crystal  space group  functional  remark  result
La$_3$CuO$_6$  P2/m, No. 10  DFT (PBEsol)  doubtful  electron effective mass 2.46 mₑ
Nb$_6$WAl  Cmmm, No. 65  PET-MAD-S 1.6 (machine-learned potential)  -  ΔE$_f$ -0.11 eV/atom